Computed values

Q: What does PBEsol give for Sc3In2N5 (space group C2/m) (+0.5% uniaxial strain along [001])?
A: The longest Sc bond length in the first coordination shell is 2.297 Å and the average Poisson strain is -0.099 %.

Task: estimate the r²SCAN result for Sc5AlN6 (space group C2/m, #12) (uniaxial strain ε = +2.25% along [100]).
Answer: longest Sc bond length in the first coordination shell 2.296 Å and average Poisson strain -0.386 %

Task: estimate the PBEsol result for ScInSi2O7 (space group C2, #5) (biaxial ε_∥ = -1%, (001) plane).
Answer: longest Sc bond length in the first coordination shell 2.151 Å and out-of-plane strain ε_⊥ for the (001) orientation 1.087 %

Task: estimate the PBEsol result for ScMnNi2P2 (space group Pmn2_1, #31) (biaxial ε_∥ = +2%, (001) plane).
Answer: longest Sc bond length in the first coordination shell 2.878 Å and out-of-plane strain ε_⊥ for the (001) orientation -1.287 %

Q: What does r²SCAN give for ScAlNb2O8 (space group C222, #21) (biaxial ε_∥ = +1.2%, (010) plane)?
A: The longest Sc bond length in the first coordination shell is 2.105 Å and the out-of-plane strain ε_⊥ for the (010) orientation is -1.573 %.

Task: estimate the PBEsol result for Sc2Ga2Al3N7 (space group Cm, #8) (biaxial ε_∥ = -3.6%, (001) plane).
Answer: longest Sc bond length in the first coordination shell 2.225 Å and out-of-plane strain ε_⊥ for the (001) orientation 2.524 %

Task: estimate the PBEsol result for LuScTa2O8 (space group P2, #3) (biaxial ε_∥ = -1.5%, (001) plane).
Answer: longest Sc bond length in the first coordination shell 2.154 Å and out-of-plane strain ε_⊥ for the (001) orientation 1.156 %

Task: estimate the PBE result for ScPb2TaO6 (space group Pmm2).
Answer: longest Sc bond length in the first coordination shell 2.273 Å

Task: estimate the PBE result for Sc2PbS4 (space group Pnma, #62) (uniaxial strain ε = +3% along [001]).
Answer: longest Sc bond length in the first coordination shell 2.676 Å and average Poisson strain -0.930 %

Task: estimate the PBE result for NaSc2AuO4 (space group C2/m, #12) (uniaxial strain ε = -1.6% along [100]).
Answer: longest Sc bond length in the first coordination shell 2.202 Å and average Poisson strain 0.545 %

Q: What does PBEsol give for ScGaAl2N4 (space group Cm, #8) (uniaxial strain ε = -4.5% along [010])?
A: The longest Sc bond length in the first coordination shell is 2.079 Å and the average Poisson strain is 1.183 %.

Task: estimate the PBEsol result for ScTi3C4 (space group Cmmm, #65) (biaxial ε_∥ = -1.5%, (010) plane).
Answer: longest Sc bond length in the first coordination shell 2.242 Å and out-of-plane strain ε_⊥ for the (010) orientation 0.697 %

Q: What does PBEsol give for Y6ScInN8 (space group C2/m, #12) (biaxial ε_∥ = +1%, (001) plane)?
A: The longest Sc bond length in the first coordination shell is 2.336 Å and the out-of-plane strain ε_⊥ for the (001) orientation is -0.563 %.

Q: What does PBEsol give for YScGaN3 (space group Imm2, #44) (at 15 GPa)?
A: The longest Sc bond length in the first coordination shell is 2.278 Å and the relative volume change is -6.630 %.

Task: estimate the r2SCAN+D3(BJ) result for ScHO2 (space group Cmc21) (at 6 GPa).
Answer: longest Sc bond length in the first coordination shell 2.142 Å and relative volume change -6.132 %

Task: estimate the r²SCAN result for KScSn2O6 (space group Amm2) (at 4 GPa).
Answer: longest Sc bond length in the first coordination shell 2.230 Å and relative volume change -2.639 %

Q: What does PBEsol give for Sc3AlN4 (space group C2/m, #12) (biaxial ε_∥ = -2.4%, (001) plane)?
A: The longest Sc bond length in the first coordination shell is 2.256 Å and the out-of-plane strain ε_⊥ for the (001) orientation is 1.526 %.

Task: estimate the r²SCAN result for Sc3CoC4 (space group Immm, #71).
Answer: longest Sc bond length in the first coordination shell 2.379 Å

Q: What does PBEsol give for LuLa4Sc3Si4 (space group C2/m, #12) (uniaxial strain ε = +1% along [001])?
A: The longest Sc bond length in the first coordination shell is 3.080 Å and the average Poisson strain is -0.182 %.

Q: What does PBEsol give for ScTaO4 (space group Cmmm) (+0.8% biaxial strain in the (001) plane)?
A: The longest Sc bond length in the first coordination shell is 2.164 Å and the out-of-plane strain ε_⊥ for the (001) orientation is -0.454 %.

Task: estimate the PBE result for Sc2InAlN4 (space group P2/m, #10) (uniaxial strain ε = +2.25% along [001]).
Answer: longest Sc bond length in the first coordination shell 2.350 Å and average Poisson strain -0.486 %

Q: What does r²SCAN give for In2ScAlN4 (space group Cm, #8) (uniaxial strain ε = +1% along [100])?
A: The longest Sc bond length in the first coordination shell is 2.167 Å and the average Poisson strain is -0.305 %.

Q: What does PBE give for YScSi2O7 (space group C2, #5) (biaxial ε_∥ = -0.5%, (001) plane)?
A: The longest Sc bond length in the first coordination shell is 2.165 Å and the out-of-plane strain ε_⊥ for the (001) orientation is 0.521 %.

Task: estimate the PBEsol result for Sc3Ga2N5 (space group C2/m) (-1.5% biaxial strain in the (100) plane).
Answer: longest Sc bond length in the first coordination shell 2.254 Å and out-of-plane strain ε_⊥ for the (100) orientation 0.984 %

Q: What does PBE give for Sc2In3AlN6 (space group Cm, #8) (biaxial ε_∥ = -2.4%, (001) plane)?
A: The longest Sc bond length in the first coordination shell is 2.341 Å and the out-of-plane strain ε_⊥ for the (001) orientation is 2.586 %.

Q: What does PBEsol give for Sc3Al2N5 (space group Immm, #71)?
A: The longest Sc bond length in the first coordination shell is 2.220 Å.

Task: estimate the PBE result for La2ScLuO6 (space group Pm, #6) (uniaxial strain ε = +0.5% along [001]).
Answer: longest Sc bond length in the first coordination shell 2.047 Å and average Poisson strain -0.159 %

Task: estimate the PBEsol result for ScIn2GaN4 (space group Cm) (at 2.5 GPa).
Answer: longest Sc bond length in the first coordination shell 2.122 Å and relative volume change -1.618 %

Q: What does PBE give for ScTiN2 (space group Pmmn, #59) (uniaxial strain ε = +2% along [010])?
A: The longest Sc bond length in the first coordination shell is 2.240 Å and the average Poisson strain is -0.357 %.

Task: estimate the r²SCAN result for YSc4N5 (space group Immm) (+1.6% biaxial strain in the (001) plane).
Answer: longest Sc bond length in the first coordination shell 2.341 Å and out-of-plane strain ε_⊥ for the (001) orientation -0.694 %

Q: What does r²SCAN give for scandium(III) selenide (space group Pnma, #62) (biaxial ε_∥ = -2%, (100) plane)?
A: The longest Sc bond length in the first coordination shell is 2.880 Å and the out-of-plane strain ε_⊥ for the (100) orientation is 1.568 %.

Task: estimate the PBEsol result for ScVSiGe (space group Pmc21) (-2.4% biaxial strain in the (100) plane).
Answer: longest Sc bond length in the first coordination shell 2.781 Å and out-of-plane strain ε_⊥ for the (100) orientation 2.165 %